{"compound": "C30H22Co2N4O10", "space_group": "P-1, No. 2", "method": "r2SCAN+rVV10", "elastic stiffness constant C11 [GPa]": 29.8, "elastic stiffness constant C12 [GPa]": 13.4, "elastic stiffness constant C13 [GPa]": 12.9, "elastic stiffness constant C22 [GPa]": 36.6, "elastic stiffness constant C23 [GPa]": 23.8, "elastic stiffness constant C33 [GPa]": 41.0}